{"formula": "NaAg3ZrSe4", "sg": "P-43m", "xc": "DFT-r2SCAN", "lattice parameter along the a axis [Å]": 6.315, "calculated density [g/cm³]": 4.971, "avg. NN distance r_NN [Å]": 2.639, "min. Se–1NN distance [Å]": 2.559, "distance from Se to its farthest first-shell neighbor [Å]": 2.909}
{"formula": "TaPd6Zn", "sg": "No. 123", "xc": "DFT-r2SCAN", "DOS near E_F (about ±0.2 eV) [states/eV per atom]": 0.381}
{"formula": "Cs2TeF4Br2", "sg": "No. 139", "xc": "DFT-r2SCAN", "E_form [eV/atom]": -2.19}
{"formula": "strontium metasilicate", "sg": "No. 221", "xc": "DFT-r2SCAN", "remark": "without LO-TO splitting", "top zone-centre optical mode [1/cm]": 633}